clean molybdenum (110) surface, ordered monolayer of the phosphonic acid C11H25O4P (R-PO(OH)2 → RPO3H* + ½ H2, R = 11-hydroxyundecyl), 4.77 molecules per nm², 1 per cell by rev-vdW-DF2 (remark: not checked against measurements) => reaction energy per molecule (from the uncoated surface and the gas, negative if favourable) -3.78 eV, reaction energy per area (from the uncoated surface and the gas, negative if favourable) -18.0 eV/nm², work function of the uncoated surface 4.83 eV
bare TiN(100), ordered monolayer of the amine C12H27N (R-NH2 → RNH2*, R = dodecyl), 3.2 molecules per nm², 2 per cell by optB88-vdW on rev-vdW-DF2 geometries (remark: not checked against measurements) => reaction energy per molecule (from the uncoated surface and the gas, negative if favourable) -2.27 eV
clean copper (111) surface, ordered monolayer of the carboxylic acid C12H22O2 (R-COOH → RCOO* + ½ H2, R = undec-10-enyl), 3.64 molecules per nm², 1 per cell by optB88-vdW on rev-vdW-DF2 geometries (remark: not checked against measurements) => reaction energy per molecule (from the uncoated surface and the gas, negative if favourable) -1.86 eV
bare monoclinic HfO2(001), ordered monolayer of the phosphonic acid C10H6F17O3P (R-PO(OH)2 → RPO3H* + H*, R = 1H,1H,2H,2H-perfluorodecyl, H* on a surface anion), 1.9 molecules per nm², 1 per cell by r2SCAN+rVV10 on rev-vdW-DF2 geometries (remark: not checked against measurements; protons moved, so the layer isn't quite the equation's product; includes a rearrangement of the surface; the reference surface relaxed to a lower form) => reaction energy per molecule (from the uncoated surface and the gas, negative if favourable) -5.45 eV
bare Ru(0001), ordered monolayer of the thiol C11H24S (R-SH → RS* + ½ H2, R = undecyl), 3.97 molecules per nm², 1 per cell by r2SCAN+rVV10 on rev-vdW-DF2 geometries (remark: not checked against measurements) => reaction energy per molecule (from the uncoated surface and the gas, negative if favourable) -3.22 eV, work function of the uncoated surface 5.17 eV
hydroxylated α-Al2O3(0001), with 15.3 bridging OH per nm², ordered monolayer of the aminosilane C6H17NSi (O-H* + R-SiMe2(NMe2) → O-SiMe2R* + HNMe2, R = ethyl), 2.04 molecules per nm², 2 per cell by r2SCAN+rVV10 on rev-vdW-DF2 geometries (remark: not checked against measurements) => reaction energy per molecule (from the uncoated surface and the gas, negative if favourable) -0.63 eV
clean silver (111) surface, ordered monolayer of the phosphonic acid C8H19O3P (R-PO(OH)2 → RPO3H* + ½ H2, R = octyl), 3.97 molecules per nm², 2 per cell by r2SCAN+rVV10 on rev-vdW-DF2 geometries (remark: not checked against measurements) => reaction energy per molecule (from the uncoated surface and the gas, negative if favourable) -2.00 eV, work function of the uncoated surface 4.55 eV
clean cobalt (0001) surface, ordered monolayer of the phosphonic acid C11H25O4P (R-PO(OH)2 → RPO3H* + ½ H2, R = 11-hydroxyundecyl), 3.17 molecules per nm², 1 per cell by BEEF-vdW on rev-vdW-DF2 geometries (remark: not checked against measurements) => reaction energy per molecule (from the uncoated surface and the gas, negative if favourable) -1.92 eV, work function of the uncoated surface 5.13 eV
hydrogen-terminated silicon (111) surface with a single hydrogen atom on every outermost silicon atom, ordered monolayer of the alkene C13H26 (Si-H* + R-CH=CH2 → Si-CH2CH2R*, R = undecyl), 5.21 molecules per nm², 2 per cell by optB88-vdW on rev-vdW-DF2 geometries (remark: not checked against measurements) => reaction energy per molecule (from the uncoated surface and the gas, negative if favourable) -2.02 eV
bare monoclinic WO3(001) substrate, ordered monolayer of the phosphonic acid C12H27O3P (R-PO(OH)2 → RPO3H* + H*, R = dodecyl, H* on a surface anion), 3.69 molecules per nm², 2 per cell by BEEF-vdW on rev-vdW-DF2 geometries (remark: not checked against measurements; protons moved, so the layer isn't quite the equation's product) => reaction energy per molecule (from the uncoated surface and the gas, negative if favourable) -2.08 eV
clean TiO2 anatase (101), ordered monolayer of the thiol C8H18S (R-SH → RS* + H*, R = octyl, H* on a surface anion), 5.17 molecules per nm², 2 per cell by rev-vdW-DF2 (remark: not checked against measurements; protons moved, so the layer isn't quite the equation's product) => reaction energy per molecule (from the uncoated surface and the gas, negative if favourable) -1.33 eV, reaction energy per area (from the uncoated surface and the gas, negative if favourable) -6.9 eV/nm²
clean tungsten (110) surface, ordered monolayer of the phosphonic acid C8H19O3P (R-PO(OH)2 → RPO3H* + ½ H2, R = octyl), 3.54 molecules per nm², 1 per cell by BEEF-vdW on rev-vdW-DF2 geometries (remark: not checked against measurements) => reaction energy per molecule (from the uncoated surface and the gas, negative if favourable) -2.76 eV, work function of the uncoated surface 5.05 eV